Computed values

- CsRb2LuTe3 (cesium rubidium lutetium telluride) (C2/m, #12): r2SCAN+rVV10 occupied Lu 4f band center relative to the valence band maximum -4.15 eV, 5s-projected electron count per Te site in the occupied bands 1.8, occupied Te 5s band center relative to the valence band maximum -9.36 eV, 5p-projected electron count per Te site in the occupied bands 5.0, occupied Te 5p band center relative to the valence band maximum -0.80 eV
- KNaTiF6 (potassium sodium titanium fluoride) (P312, #149): DFT-r2SCAN minimum titanium–fluorine bond distance d_min 1.88 angstrom, minimum sodium–fluorine bond distance d_min 2.27 angstrom, minimum potassium–fluorine bond distance d_min 2.67 angstrom